{"formula": "Ba₂IrAu", "sg": "#11", "xc": "r²SCAN", "interband ε2 (0.5 eV)": 34, "interband ε2 (0.75 eV)": 22, "interband ε2 (1 eV)": 19, "interband ε2 (1.25 eV)": 16, "interband ε2 (1.5 eV)": 13, "interband ε2 (2 eV)": 12}
{"formula": "Mg₂Ru₅AlP₂", "sg": "#127", "xc": "r²SCAN", "bulk modulus [GPa]": 187}
{"formula": "NbRhSi", "sg": "Pnma", "xc": "r²SCAN", "mean interband ε2 from 800 to 2500 nm": 39}
{"formula": "BiRuSbO6", "sg": "P-31c", "xc": "r²SCAN", "density [g/cm³]": 7.36}
{"formula": "CsDyMgTe₃", "sg": "#63", "xc": "r2SCAN+rVV10", "electron density of states mass [m_e]": 0.72, "effective density of conduction states at 300 K [per cm³]": 1.5e+19, "distance to the next conduction band [eV]": 0.21, "hole mass [m_e]": 0.57, "hole density of states mass [m_e]": 0.90, "effective density of valence states at 300 K [per cm³]": 2.1e+19}
{"formula": "NaAg₂GeF₈", "sg": "#10", "xc": "r2SCAN+rVV10", "mean Bader basin volume (Na) [Å³]": 8.8, "mean Bader basin volume (Ag) [Å³]": 17.5, "mean Bader basin volume (Ge) [Å³]": 5.5, "mean Bader basin volume (F) [Å³]": 14.4}
{"formula": "Sc₃HfIr₁₂", "sg": "#123", "xc": "r²SCAN", "width of hyperbolic range [eV]": 0.00, "mean interband ε2 from 800 to 2500 nm": 53}
{"formula": "La₂GaSbO₇", "sg": "#74", "xc": "r²SCAN", "bulk modulus [GPa]": 172}
{"formula": "Sr₂LaSe₃", "sg": "#12", "xc": "r2SCAN+rVV10", "unscreened plasma energy of free electrons [eV]": 3.41, "least unscreened plasma energy over polarisations [eV]": 3.34, "lowest plasmon [eV]": 1.41, "interband onset [eV]": 1.35, "width of clear window above plasmon [eV]": 0.00, "sunlight absorbed by an opaque piece [%]": 69}
{"formula": "Mg₃Ir₈B₆", "sg": "#69", "xc": "r²SCAN", "states at Fermi level with spin-orbit coupling [per eV per atom]": 0.17, "cohesive energy with spin-orbit coupling [eV/atom]": 5.93}
{"formula": "La₂Pd₅Zn", "sg": "#107", "xc": "r²SCAN", "absorption of a small sphere in water (400 to 700 nm) [μm²/μm³]": 17, "absorption of a small sphere in water (700 to 1350 nm) [μm²/μm³]": 5.6}
{"formula": "CoRu₄Ir₄", "sg": "#139", "xc": "r²SCAN", "colour CIELAB (L*)": 90, "colour CIELAB (a*)": 0.00, "colour CIELAB (b*)": 2, "colour CIELAB (C*)": 2}
{"formula": "NiPd₆Zn₂", "sg": "#136", "xc": "r²SCAN", "plasma frequency [eV]": 3.81, "rms Fermi velocity [×10⁵ m/s]": 4.47, "resistivity times mean free path [×10⁻¹⁶ Ω m²]": 18.3, "lowest plasma frequency [eV]": 3.15, "highest plasma frequency [eV]": 4.10, "resistivity times mean free path along best axis [×10⁻¹⁶ Ω m²]": 17.8}
{"formula": "europium(III) oxybromide", "sg": "#129", "xc": "r2SCAN+rVV10", "bulk modulus [GPa]": 40}
{"formula": "Gd6TeO12", "sg": "R-3", "xc": "r2SCAN shifted to the HSE06 gap", "onset of direct absorption at 1 per μm [eV]": 4.77, "theoretical onset above band gap [eV]": 0.31, "onset of direct absorption at 10 per μm [eV]": 5.97, "direct absorption at 589 nm [per μm]": 0.00, "efficiency of an ideal solar cell 0.5 μm thick by direct absorption [%]": 0.0}
{"formula": "BaGeS₃", "sg": "#12", "xc": "r2SCAN+rVV10 shifted to the HSE06 gap", "onset of direct absorption at 1 per μm [eV]": 3.51, "theoretical onset above band gap [eV]": 0.31, "onset of direct absorption at 10 per μm [eV]": 4.02, "direct absorption at 589 nm [per μm]": 0.00, "efficiency of an ideal solar cell 0.5 μm thick by direct absorption [%]": 1.3}
{"formula": "CoNb₂(P₂O₇)₃", "sg": "#14", "xc": "r2SCAN+U", "field gradient Vzz (Co) [×10²¹ V/m²]": 9.62, "field gradient's asymmetry (Co)": 0.16, "quadrupole coupling size (Co) [MHz]": 97.7, "highest NQR line (Co) [MHz]": 20.9, "field gradient Vzz (Nb) [×10²¹ V/m²]": -2.28, "field gradient's asymmetry (Nb)": 0.82}
{"formula": "BiMgFe₂O₆", "sg": "#146", "xc": "r2SCAN+U", "field gradient Vzz (Bi) [×10²¹ V/m²]": 6.41, "field gradient's asymmetry (Bi)": 0.00, "quadrupole coupling size (Bi) [MHz]": 65.4, "highest NQR line (Bi) [MHz]": 10.9, "field gradient Vzz (Mg) [×10²¹ V/m²]": 0.52, "field gradient's asymmetry (Mg)": 0.00}
{"formula": "Nb₁₀C₇", "sg": "#12", "xc": "r²SCAN", "electrons per atom (filled shells, Nb 4d)": 4.0, "band centre from the Fermi level (filled shells, Nb 4d) [eV]": -3.33, "electrons per atom (filled shells, C 2p)": 3.2, "band centre from the Fermi level (filled shells, C 2p) [eV]": -4.42}
{"formula": "MnCo₅Zn₂", "sg": "#139", "xc": "r²SCAN", "electrons per atom (filled shells, Mn 3d)": 5.8, "band centre from the Fermi level (filled shells, Mn 3d) [eV]": -2.11, "electrons per atom (filled shells, Co 3d)": 7.9, "band centre from the Fermi level (filled shells, Co 3d) [eV]": -2.36, "electrons per atom (filled shells, Zn 3d)": 10, "band centre from the Fermi level (filled shells, Zn 3d) [eV]": -7.27}
{"formula": "HgPdP₂O₇", "sg": "#15", "xc": "r²SCAN", "electrons per atom (filled shells, O 2p)": 5.0, "band centre from the valence band top (filled shells, O 2p) [eV]": -4.35}
{"formula": "CaZn₁₂", "sg": "#139", "xc": "r²SCAN", "bulk modulus [GPa]": 82}
{"formula": "LaRhS3", "sg": "Pnma", "xc": "r2SCAN shifted to the HSE06 gap", "theoretical onset above band gap [eV]": 0.34, "onset of direct absorption at 10 per μm [eV]": 1.82, "direct absorption at 589 nm [per μm]": 35, "efficiency of an ideal solar cell 0.5 μm thick by direct absorption [%]": 25.1}
{"formula": "CdSbO2Cl", "sg": "P21/m", "xc": "r²SCAN", "electrons per atom (filled shells, O 2p)": 5.1, "band centre from the valence band top (filled shells, O 2p) [eV]": -3.23, "electrons per atom (filled shells, Cl 3p)": 5.7, "band centre from the valence band top (filled shells, Cl 3p) [eV]": -2.58}